- tungsten in Im3̄m, ordered alloy with Mo substituting for 1 of 16 W atoms, neutral W15Mo cell of symmetry Pm-3m: DFT-r2SCAN (remark: good to about 1 Å³) (V_alloy − V_host) per Mo atom -0.3 Å3